Simulation summary

r2SCAN+rVV10, with faces that a learned potential relaxed and DFT didn't gives tetragonal potassium magnesium chloride (K$_2$MgCl$_4$) [No. 139] an E$_f$ (5 nm NP, from slabs relaxed by MLIP, not DFT) of -2.225 eV per atom.

r2SCAN, with faces that a learned potential relaxed and DFT didn't gives hexagonal CaZnOSe [No. 186] (face: (1 0 4)) an E$_f$ (5 nm NP, from slabs relaxed by MLIP, not DFT) of -1.881 eV per atom.